First-principles data

When NiFe (space group R-3m) is calculated with HSE06 hybrid DFT (remark: doubtful: it includes the strain energy of another functional's geometry), the ΔE (vs. P42/mmc phase) is 169.9 meV/atom.